Calculated properties

tetragonal Ag<sub>3</sub>Na<sub>3</sub>O<sub>2</sub>I<sub>2</sub> (P-4m2, #115); MACE-MPA-0 (machine-learned potential); shear modulus (Hill average): 17.35 GPa; Young's modulus (Hill average): 45.78 GPa; elastic constant C11: 59.93 GPa; elastic constant C12: 33.24 GPa; elastic constant C13: 32.59 GPa; elastic constant C33: 62.87 GPa